First-principles data

N occupying an interstitial site at the CsCl-type RuAl Σ5 (210)/[001] symmetric tilt grain boundary, 2.51 solute atoms per nm² by r2SCAN -> shortest nitrogen-aluminum distance 1.90 Å, shortest nitrogen-ruthenium distance 2.15 Å, extra boundary-normal displacement of the grains compared with the clean boundary (positive = expansion) 0.16 Å
interstitial N at the (211) twin boundary in θ-CuAl2, 1.36 solute atoms per nm² by r2SCAN (remark: may include another fault beside the boundary) -> shortest nitrogen-aluminum distance 1.85 Å, extra boundary-normal displacement of the grains compared with the clean boundary (positive = expansion) 0.06 Å
gold dialuminide [Fm-3m], nitrogen at an interstitial site (N_i), another low site, N next to 3 Al and 1 Au, 1.51 Å from the nearest ideal Al site by r2SCAN -> shortest nitrogen-aluminum distance 1.83 Å, shortest nitrogen-gold distance 2.19 Å